Computed values

With r²SCAN, we obtain for a Mn dopant on a Ga site in cubic gallium antimonide (q = -1, 5 unpaired spins) a Mn off-site displacement Δr of 0.00 angstrom.